DFT results

Within r2SCAN, ZnSnP$_2$O$_7$ [No. 2] is found to have an electrons per atom (filled shells, P 3p) of 1.1, a band centre from the valence band top (filled shells, P 3p) of -6.50 eV, an electrons per atom (filled shells, O 2p) of 5.1 and a band centre from the valence band top (filled shells, O 2p) of -4.19 eV. Within HSE06, Y$_4$ZnSeS$_2$ [No. 10] is found to have a computed band gap of 0.0 eV. Within r2SCAN, CoAuTe$_2$ [No. 166] is found to have an absorption of a small sphere in water (400 to 700 nm) of 11 μm²/μm³ and an absorption of a small sphere in water (700 to 1350 nm) of 3.2 μm²/μm³. Within r2SCAN, MgTi$_4$S$_8$ [No. 12] is found to have a wavelength (dip in reflectance) of 440 nm and a reflectance (dip in reflectance) of 21 %. Within r2SCAN, Ca2Pd6As2P3 [I4/mmm] is found to have a reflectance (450 nm) of 38 %, a reflectance (550 nm) of 44 %, a reflectance (633 nm) of 44 % and a reflectance (650 nm) of 44 %. Within r2SCAN+U, Ca2InMoO6 [C2/m] is found to have a nearest neighbours (Mo–O) of 1.91 Å, a nearest neighbours (In–O) of 2.11 Å and a nearest neighbours (Ca–O) of 2.35 Å. CaAu7Zn5 [Imm2] was studied in r2SCAN, where its elastic constant (C11) equals 145 GPa, its elastic constant (C12) equals 83.0 GPa, its elastic constant (C13) equals 83.3 GPa, its elastic constant (C22) equals 158 GPa, its elastic constant (C23) equals 96.3 GPa and its elastic constant (C33) equals 192 GPa. WNi3Pd2 [Cmmm] was studied in r2SCAN, where its formation energy equals 0.0 eV/atom.